Simulation summary

Crystal  Case  Theory  Remark  Result
otherwise Cl-covered Si(001)-2×1  reaction AsH3(g) → AsH2* + H* (dissociative adsorption) at the two atoms of one dimer (bare Si and bare Si), 2.36 nm² cell  rev-vdW-DF2//r2SCAN+rVV10  r2SCAN+rVV10 missed its lab check on barriers  transition-state energy relative to the adsorbed state 0.52 eV; transition state energy with respect to the isolated reactants -0.53 eV; activation energy for the back reaction 1.90 eV
α-cristobalite SiO2(101) with 4.9 single silanols per nm²  reaction O-H* + HfCp(NMe2)3 → O-Hf(C5H5)(NMe2)2* + HNMe2 (first ligand exchange), 1.63 nm² cell  rev-vdW-DF2//r2SCAN+rVV10  r2SCAN+rVV10 missed its lab check on barriers; a lower path may exist  transition-state energy relative to the adsorbed state 0.03 eV; transition state energy with respect to the isolated reactants -0.93 eV; ΔE‡_rev (adsorbed products) 1.04 eV; overall activation energy, largest rise from any state to a later one, with desorption included 0.59 eV